We ran rev-vdW-DF2 on CHCCHCCCH* + O* -> CHCCCHCC* + OH* on Ru (10$\bar{1}$1) and found that its C-H bond length in the transition state (breaking bond) is 1.38 angstrom, its length of the forming H-O bond in the transition state is 1.28 angstrom, its absolute value of the transition-state imaginary frequency, frozen slab is 1580 cm^-1, its net QTAIM charge on the adsorbate in the transition state is -1.83 e and its zero-point energy contribution to the forward activation barrier is -0.13 eV.

We ran rev-vdW-DF2 on cyclo[CH$_2$CH$_2$CH$_2$CH$_2$CH$_2$CH$_2$CHCH]_ads → cyclo[CH$_2$CH$_2$CH$_2$CHCH$_2$CH$_2$CHCH]_ads + H_ads at the iridium (111) surface and found that its C-H bond length in the transition state (breaking bond) is 1.60 angstrom, its absolute value of the transition-state imaginary frequency, frozen slab is 741 cm^-1, its net QTAIM charge on the adsorbate in the transition state is -0.03 e and its zero-point energy contribution to the forward activation barrier is -0.20 eV.

We ran rev-vdW-DF2 on the reaction MoCp2* → Mo(cyclo[CCHCHCHCH])(Cp)* + H* on Mo(321) and found that its C-H bond length in the transition state (breaking bond) is 1.64 angstrom, its absolute value of the transition-state imaginary frequency, frozen slab is 1019 cm^-1, its net QTAIM charge on the adsorbate in the transition state is -1.82 e and its zero-point energy contribution to the forward activation barrier is -0.16 eV.

When the surface reaction CH$_2$CH_ads → CH$_2$C_ads + H_ads on CoSi(100), Co/Si termination is calculated with rev-vdW-DF2, the C-H bond length in the transition state (breaking bond) is 1.71 angstrom, the absolute value of the transition-state imaginary frequency, frozen slab is 641 cm^-1, the net QTAIM charge on the adsorbate in the transition state is -1.13 e and the zero-point energy contribution to the forward activation barrier is -0.15 eV.

When the surface reaction CH$_3$CHNCH$_3$_ads → CH$_3$CNCH$_3$_ads + H_ads on NiSi(111), Ni/Si termination is calculated with rev-vdW-DF2, the C-H bond length in the transition state (breaking bond) is 1.49 angstrom, the absolute value of the transition-state imaginary frequency, frozen slab is 721 cm^-1, the net QTAIM charge on the adsorbate in the transition state is -1.37 e and the zero-point energy contribution to the forward activation barrier is -0.16 eV.

We ran rev-vdW-DF2 on the reaction (CH3)2NNH2* → CH3N(CH2)NH2* + H* on Rh(111) and found that its C-H bond length in the transition state (breaking bond) is 1.45 angstrom, its absolute value of the transition-state imaginary frequency, frozen slab is 891 cm^-1, its net QTAIM charge on the adsorbate in the transition state is 0.18 e and its zero-point energy contribution to the forward activation barrier is -0.16 eV.

We ran rev-vdW-DF2 on CH$_2$C(N)CHO* dissociation to CH$_2$C(N)CO* + H* at the (111) surface of copper and found that its C-H bond length in the transition state (breaking bond) is 1.64 angstrom, its absolute value of the transition-state imaginary frequency, frozen slab is 724 cm^-1, its net QTAIM charge on the adsorbate in the transition state is -0.99 e and its zero-point energy contribution to the forward activation barrier is -0.22 eV.

When the reaction CH2CCHCCH* → CHCCHCCH* + H* on Al/Ir-terminated IrAl(110) is calculated with rev-vdW-DF2, the C-H bond length in the transition state (breaking bond) is 1.48 angstrom, the absolute value of the transition-state imaginary frequency, frozen slab is 815 cm^-1, the net QTAIM charge on the adsorbate in the transition state is -1.32 e and the zero-point energy contribution to the forward activation barrier is -0.15 eV.

We ran rev-vdW-DF2 on the reaction CH3C(CH2)CH2* → tmm* + H* on Si-terminated tetragonal MoSi2(112) (tmm: trimethylenemethane) and found that its C-H bond length in the transition state (breaking bond) is 1.49 angstrom, its absolute value of the transition-state imaginary frequency, frozen slab is 983 cm^-1, its net QTAIM charge on the adsorbate in the transition state is -1.27 e and its zero-point energy contribution to the forward activation barrier is -0.15 eV.

We ran rev-vdW-DF2 on the reaction cyclo[CH2CH2CH2CHCH]* → cyclo[CH2CH2CHCHCH]* + H* on Si-terminated CoSi2(111) and found that its C-H bond length in the transition state (breaking bond) is 1.45 angstrom, its absolute value of the transition-state imaginary frequency, frozen slab is 985 cm^-1, its net QTAIM charge on the adsorbate in the transition state is -0.40 e and its zero-point energy contribution to the forward activation barrier is -0.19 eV.

We ran rev-vdW-DF2 on the surface reaction CH$_3$N(CH$_3$)CH$_2$C_ads → CH$_3$N(CH$_3$)CHC_ads + H_ads on NiAl(110), Al/Ni termination and found that its C-H bond length in the transition state (breaking bond) is 1.57 angstrom, its absolute value of the transition-state imaginary frequency, frozen slab is 888 cm^-1, its net QTAIM charge on the adsorbate in the transition state is -1.37 e and its zero-point energy contribution to the forward activation barrier is -0.16 eV.

We ran rev-vdW-DF2 on CH$_3$C(CH)CH$_3$* dissociation to CH$_3$C(C)CH$_3$* + H* at the (111) surface of nickel and found that its C-H bond length in the transition state (breaking bond) is 1.66 angstrom, its absolute value of the transition-state imaginary frequency, frozen slab is 739 cm^-1, its net QTAIM charge on the adsorbate in the transition state is -0.36 e and its zero-point energy contribution to the forward activation barrier is -0.10 eV.

We ran rev-vdW-DF2 on H loss from adsorbed C$_2$H$_4$ to give CH$_2$CH* and H* on the Al/Sc termination of Al$_3$Sc(111) after preadsorption of 13.8 N atoms nm⁻² (1.16 nm² cell) (remark: the layer has a lower arrangement that the search missed; the barrier may be too high, as the path starts above the reactants' lowest state; the surface itself rearranges; counts from the reactant's rearranged layer; the top may be too high, as its layer is in a higher form than the reactant's; the layer is metastable) and found that its C-H bond length in the transition state (breaking bond) is 1.30 angstrom, its absolute value of the transition-state imaginary frequency, frozen slab is 265 cm^-1, its net QTAIM charge on the adsorbate in the transition state is -1.33 e and its zero-point energy contribution to the forward activation barrier is -0.11 eV.

We ran rev-vdW-DF2 on the CH(a) → C(a) + H(a) step on a TaSi$_2$(10$\bar{1}$2) slab with Si termination (remark: the surface itself rearranges) and found that its C-H bond length in the transition state (breaking bond) is 1.69 angstrom, its absolute value of the transition-state imaginary frequency, frozen slab is 1102 cm^-1, its net QTAIM charge on the adsorbate in the transition state is -1.69 e and its zero-point energy contribution to the forward activation barrier is -0.15 eV.